A neutral native Sb interstitial in BaIn4Sb2 [C2/m] (supercell size: 28 atoms) was studied in BEEF-vdW, where its density of electronic states g(E) within roughly 0.4 eV on either side of the Fermi level equals 0.367 states/eV per atom.
Sn at the Al position (next to 6 Al, 2 Cu and 4 Mo) in Mo4NiCuAl10 [Pmmm] (1 of 20 replaced) was studied in r²SCAN, where its density of electronic states g(E) within roughly 0.4 eV on either side of the Fermi level equals 0.369 states/eV per atom.
A neutral Ga monovacancy (site 4 of 6) in Ga6Al2N7P [P3m1] (supercell size: 48 atoms) was studied in HISS, where its density of electronic states g(E) within roughly 0.4 eV on either side of the Fermi level equals 0.110 states/eV per atom.
Y at the Sc position in ScGeSe [P4/nmm] (x_Y = 25%) was studied in LDA, where its density of electronic states g(E) within roughly 0.4 eV on either side of the Fermi level equals 0.408 states/eV per atom.
Within r²SCAN, Co substituting for Fe in a sheet of FeNiTe (1 in 8) is found to have a density of electronic states g(E) within roughly 0.4 eV on either side of the Fermi level of 0.616 states/eV per atom, a spin polarization near the Fermi level of -12.93 %, a total spin moment per cell of 25.6 μ_B and a maximum spin magnetic moment on a single atom of 3.007 μ_B.
Ni at the Pt position (site 1 of 2) in D0c Pt3Al (1 of 24 replaced) was studied in PBEsol, where its density of electronic states g(E) within roughly 0.4 eV on either side of the Fermi level equals 0.571 states/eV per atom.
Within r²SCAN, a neutral La monovacancy (next to 10 La, 3 Sb and 2 Sn) in La10Sn3Sb3 [P-62m] (supercell size: 32 atoms) is found to have a density of electronic states g(E) within roughly 0.4 eV on either side of the Fermi level of 0.957 states/eV per atom.
La at the Sc position (next to 1 Co, 4 Rh, 6 Sc and 3 Zn) in Sc4Rh2CoZn [R-3m] (1 of 16 replaced) was studied in PBEsol, where its density of electronic states g(E) within roughly 0.4 eV on either side of the Fermi level equals 0.561 states/eV per atom.
LaY6LuSi8 [Cm] was studied in optB88-vdW, where its density of electronic states g(E) within roughly 0.4 eV on either side of the Fermi level equals 0.624 states/eV per atom.
Hf2TaAu [P4/mmm] was studied in vdW-DF3-opt1, where its density of electronic states g(E) within roughly 0.4 eV on either side of the Fermi level equals 0.919 states/eV per atom.
Within HSE06, Zr at the Hf position in Ba2LaHfO6 [C2/m] (1 of 4 replaced) is found to have a density of electronic states g(E) within roughly 0.4 eV on either side of the Fermi level of 0.760 states/eV per atom.
Within r²SCAN, As at the P position (8-fold site) in La2ScRh4P3 [P-4m2] (1 of 12 replaced) is found to have a density of electronic states g(E) within roughly 0.4 eV on either side of the Fermi level of 0.548 states/eV per atom.
A neutral U antisite on the Ni site in UNi4Al [F-43m] (supercell size: 24 atoms) was studied in HSE06, where its density of electronic states g(E) within roughly 0.4 eV on either side of the Fermi level equals 0.640 states/eV per atom.
Within HSE06, a neutral He interstitial in TiNi2Al5 [I4/mmm] (32-atom cell) is found to have a density of electronic states g(E) within roughly 0.4 eV on either side of the Fermi level of 0.244 states/eV per atom.
Ga at the vanadium position in VSnS2Se2 [P-3m1] (1 of 4 replaced) was studied in rVV10, where its density of electronic states g(E) within roughly 0.4 eV on either side of the Fermi level equals 0.448 states/eV per atom, its spin polarization near the Fermi level equals 56.05 %, its total spin moment per cell equals 2.082 μ_B and its maximum spin magnetic moment on a single atom equals 0.969 μ_B.
Ba3Fe2BiO9 [P-3m1] was studied in HSE06, where its density of electronic states g(E) within roughly 0.4 eV on either side of the Fermi level equals 0.070 states/eV per atom, its spin polarization near the Fermi level equals 99.95 % and its maximum spin magnetic moment on a single atom equals 3.951 μ_B.